1T-TiSe2 (P-3m1), isolated sheet, 1-layer slab / rev-vdW-DF2 / DOS near EF (about ±0.2 eV): 0.333 states/eV per atom
TaVO5 (Pnma), Zr substituting for Ta, 1 in 4 / PBEsol / cell length a: 12.01 Å / b-axis lattice constant: 5.597 Å / c lattice constant: 7.051 Å / average distance from the impurity site to the 6 nearest atoms: 2.070 Å / lattice volume change on a per-atom basis: 2.436 %
Zr3CN (R-3), (0001) facet, slab thickness = 10.5 Å / PBEsol / average nearest-neighbor distance: 2.190 Å / height difference between the highest and lowest nuclei in the film: 9.120 Å / shortest interatomic distance: 2.090 Å
palladium indium antimonide Pd2InSb, (100)-oriented film, approximately 8 Å thick, indexed in the ordered unit cell, with Au on the outermost In sites / PBE / electron work function: 4.9 eV
sodium silver oxide NaAgO2 (C2/m), (100) facet, slab thickness = 5.6 Å / PBEsol / average nearest-neighbor distance: 2.086 Å / height difference between the highest and lowest nuclei in the film: 3.345 Å / shortest interatomic distance: 1.996 Å
ordered W0.5Mo0.5Se1.25Te0.75 (P3m1) / rev-vdW-DF2 / cell length a: 3.388 Å / c lattice constant: 26.92 Å
cobalt nickel silicide Co3NiSi8 (Pm-3m) / PBE / cell length a: 5.368 Å
ordered Sn0.8Ge0.2Se0.2Te0.8 (R3m), (11-20) facet, slab thickness = 8.8 Å / PBE / average nearest-neighbor distance: 2.886 Å / height difference between the highest and lowest nuclei in the film: 6.927 Å / shortest interatomic distance: 2.592 Å